Simulation summary

formula  system  theory  remark  electric quadrupole interaction constant C_Q(⁶⁷Zn) [MHz]
amorphous InGaZnO4 of low density (5.53 g/cm³)  Zn atom (bonded to 4 O; 3.62 Å from the defect) at interstitial H (charge -1; as a hydroxyl; nearest metals Zn at 2.5 Å, Zn at 2.5 Å, Zn at 2.7 Å, Zn at 3.2 Å and Zn at 3.6 Å)  LAK on r2SCAN geometries  such values missed their lab check; a learned potential made the glass; it may ionize in a larger cell; metals trap two of the electrons, and in HSE06 such forms are almost never as stable as charge +1; includes a lasting rearrangement of the glass  -14.5